DFT results

Within r2SCAN+rVV10, rhombohedral Cu3TaTe3S (R3m) (temp. 600 K) is found to have a lattice heat conductivity of 2.4 W m-1 K-1, an isotopically pure lattice thermal conductivity of 2.4 W m-1 K-1, a lattice thermal conductivity including grain-boundary scattering (100 nm grains) of 1.6 W m-1 K-1, a phononic thermal diffusivity of 1.4 mm²/s, a ρc_v of 1.68 MJ/(m³ K) and an anharmonic linewidth/frequency (heat-capacity-weighted, %) of 4.4.
monoclinic Na3SnSi3O9F (C2/m) (temp. 300 K) was studied in DFT-r2SCAN, where its κ_L along a equals 2.7 W m-1 K-1, its LTC along the b-axis equals 2.2 W m-1 K-1 and its c-axis lattice thermal conductivity equals 2.7 W m-1 K-1.